Formula  Space group  System  Theory  Remark  Result
Al₂Pt  Fm-3m  Cl interstitial, a further low-energy defect structure, host Al dislodged to an off-lattice position by Cl taking its site, 4 Pt and 4 Al around the Cl atom, which lies 0.41 Å from the closest ideal Al site  r2SCAN meta-GGA  -  Bader charge of Cl -0.61 e; Bader volume of Cl 19.0 Å³
bare amorphous InGaZnO4 substrate  -  Cl atom (bonded to Al, and to In of the surface) of intact adsorbed AlCl3, adsorbed at a surface density of 0.86 × 10¹⁴ per cm²  r2SCAN on r2SCAN+rVV10 geometries  one small patch, and a learned potential made the glass  Bader charge of Cl (ground state) -0.73 e; Bader charge of Cl (with the core hole, counting its charge) 0.01 e; adsorbate's gain of Bader electrons with the core hole (which overstates the charge transfer) 0.23
bare (010) surface of NiSi (space group Pnma, b < a and b < c)  -  Cl atom (bonded to Si of the surface) of reacted SiH2Cl2 (split into ClH2Si (on Ni and Si) and Cl (on Si)), adsorbed at a surface density of 0.89 × 10¹⁴ per cm²  r2SCAN on r2SCAN+rVV10 geometries  the thin slab distorts; the surface is metastable, as it has a lower form; other products may be lower  Bader charge of Cl (ground state) -0.76 e; Bader charge of Cl (with the core hole, counting its charge) -0.09 e; adsorbate's gain of Bader electrons with the core hole (which overstates the charge transfer) 0.47
pristine tungsten (110) substrate  -  Cl atom (bonded to Si, and to W of the surface) of intact adsorbed SiMe3Cl, adsorbed at a surface density of 0.88 × 10¹⁴ per cm²  r2SCAN on r2SCAN+rVV10 geometries  at best metastable, as a reacted form is lower  Bader charge of Cl (ground state) -0.78 e; Bader charge of Cl (with the core hole, counting its charge) -0.15 e; adsorbate's gain of Bader electrons with the core hole (which overstates the charge transfer) 0.36
hydroxyl-terminated α-Al2O3(0001) at a bridging OH coverage of 15.3 nm⁻²  -  Cl atom (in Cl3Ti; bonded to Ti; accepting an H bond from O; Cl-Ti 2.27 Å; one of 2 alike) of the adsorbed product of the step O-H* + TiCl4 → O-TiCl3* + HCl, adsorbed at a surface density of 0.73 × 10¹⁴ per cm²  r2SCAN on r2SCAN+rVV10 geometries  the product may have lower forms  Bader charge of Cl (ground state) -0.59 e; Bader charge of Cl (with the core hole, counting its charge) 0.07 e; adsorbate's gain of Bader electrons with the core hole (which overstates the charge transfer) 0.23; range of the initial-state Cl 2p3/2 shifts over the like atoms (highest less lowest) 0.05 eV
F-terminated Si(100)-(2×1) (one F per dimer atom)  -  Cl atom (bonded to Si of the surface) of reacted SiHCl3 (split into Cl2FHSi (with F from the slab, with no bond to the surface) and Cl (on Si)), adsorbed at a surface density of 0.85 × 10¹⁴ per cm²  r2SCAN on r2SCAN+rVV10 geometries  other products may be lower  Bader charge of Cl (ground state) -0.72 e; Bader charge of Cl (with the core hole, counting its charge) -0.01 e; adsorbate's gain of Bader electrons with the core hole (which overstates the charge transfer) 0.25
Si-terminated bare CoSi2(111) surface (outermost trilayer Si-Co-Si)  -  Cl atom (bonded to Zr, and to Si of the surface; one of 2 alike) of intact adsorbed ZrCl4, adsorbed at a surface density of 0.91 × 10¹⁴ per cm²  r2SCAN on r2SCAN+rVV10 geometries  at best metastable, as a reacted form is lower  Bader charge of Cl (ground state) -0.68 e; Bader charge of Cl (with the core hole, counting its charge) -0.07 e; adsorbate's gain of Bader electrons with the core hole (which overstates the charge transfer) 0.50
pristine molybdenum (110) substrate  -  Cl atom (bonded to Si; one of 2 alike) of intact adsorbed Si2Cl6, adsorbed at a surface density of 0.89 × 10¹⁴ per cm²  r2SCAN on r2SCAN+rVV10 geometries  at best metastable, as a reacted form is lower  Bader charge of Cl (ground state) -0.73 e
pristine iridium (111) substrate  -  Cl atom (in Cl3MoO; bonded to Mo, and to Ir of the surface; Cl-Mo 2.38 Å, Cl-surface Ir 2.42 Å) of reacted MoOCl4 (split into Cl3MoO (on Ir) and Cl (on Ir)), adsorbed at a surface density of 0.98 × 10¹⁴ per cm²  r2SCAN on r2SCAN+rVV10 geometries  other products may be lower  Bader charge of Cl (ground state) -0.43 e; Bader charge of Cl (with the core hole, counting its charge) 0.01 e; adsorbate's gain of Bader electrons with the core hole (which overstates the charge transfer) 0.73
bare β-Si3N4(0001)  -  Cl atom (bonded to Zr) of intact adsorbed ZrCl4, coverage 0.67 per nm²  r2SCAN on r2SCAN+rVV10 geometries  the surface is metastable, as it has a lower form  Bader charge of Cl (ground state) -0.60 e; Bader charge of Cl (with the core hole, counting its charge) 0.07 e; adsorbate's gain of Bader electrons with the core hole (which overstates the charge transfer) 0.35
bare (110) face of RuAl  -  Cl atom (bonded to Al and 2 Ru of the surface; one of 2 alike) of reacted PCl3 (split into P (on Al and Ru) and 3 × Cl (on Al and Ru)), adsorbed at a surface density of 1.00 × 10¹⁴ per cm²  r2SCAN on r2SCAN+rVV10 geometries  other products may be lower  Bader charge of Cl (ground state) -0.63 e; Bader charge of Cl (with the core hole, counting its charge) -0.11 e; adsorbate's gain of Bader electrons with the core hole (which overstates the charge transfer) 0.58; range of the initial-state Cl 2p3/2 shifts over the like atoms (highest less lowest) 0.15 eV
Ru(0001), with a quarter layer of O in hcp hollows (2×2)  -  Cl atom (bonded to Si, and to Ru of the surface) of intact adsorbed SiMe3Cl, coverage 0.99 per nm²  r2SCAN on r2SCAN+rVV10 geometries  at best metastable, as a reacted form is lower  Bader charge of Cl (ground state) -0.72 e; Bader charge of Cl (with the core hole, counting its charge) -0.10 e; adsorbate's gain of Bader electrons with the core hole (which overstates the charge transfer) 0.34